Calculated properties

compound  space group  case  theory  theoretical widest band gap in the vicinity of the Fermi level [eV]  theoretical gap between the highest occupied and lowest unoccupied levels [eV]  experiment
orthorhombic HfP$_2$S$_6$  Fdd2, orthorhombic  Sn$_{\mathrm{P}}$ defect, sublattice concentration 1/8  HSE06  2.849  0.000  -
Y2H2ClI3  P3m1  -  HSE06+D3(BJ)  3.927  3.927  -
orthorhombic tellurium  P2$_1$2$_1$2$_1$, orthorhombic  -  r2SCAN+D3(BJ)  0.857  0.857  Te (phase not stated): band gap = 0.34 eV (4.2 K)
Pb6Sn2Se2AsTe5  Cm  close pair  HSE06  0.354  0.000  -